Calculated properties

LAK on r2SCAN geometries predicts that an In atom (bonded to 5 O at 2.06 to 2.29 Å) in amorphous InGaZnO4 of low density (5.53 g/cm³) (defect-free, quenched sample 6) (remark: such values missed their lab check, which had only other elements; a learned potential made the glass) has a ¹¹⁵In nuclear quadrupole coupling constant (C_Q) of 216 MHz.